Computed values

Q: What does HSE06 give for LuY2Cu (P4/mmm) (remark: doubtful: it includes the strain energy of another functional's geometry)?
A: The E_form is -0.08 eV atom⁻¹.